{"compound": "VNb2CN2", "space_group": "P-3m1, no. 164", "method": "PBEsol", "electronic DOS in a window of about ±0.2 eV centered on the Fermi energy [states/eV per atom]": 0.586}